Calculated properties

Crystal	Space group	System	Functional	True stress in shear at 1.4% strain [GPa]	True stress in shear at 3.5% strain [GPa]	True stress in shear at 7% strain [GPa]	True stress in shear at 10.5% strain [GPa]	True stress in shear at 12.2% strain [GPa]	True stress in shear at 14% strain [GPa]
Be	P63/mmc	(10-10)[-12-10] shear loading, all other σij = 0	r2SCAN meta-GGA	2.06	5.05	9.45	12.7	13.7	14.3